Calculated properties

According to r2SCAN, Ba$_{4}$GeSi (space group P4/mmm) has a shear modulus of 12 GPa and a Young's modulus of 30 GPa. At the r2SCAN level, Li$_{2}$SiB$_{12}$C (space group Ima2) shows a net magnetic moment of 0.00 μB/atom. According to r2SCAN, TaNbAuC (tantalum niobium gold carbide) (space group R$\bar{3}$m) has a formation energy of -0.48 eV/atom. At the r2SCAN+rVV10 level, La$_{4}$GaTe$_{3}$ (lanthanum gallium telluride) (space group P2/c) shows a volume of 33.5 Å³/atom.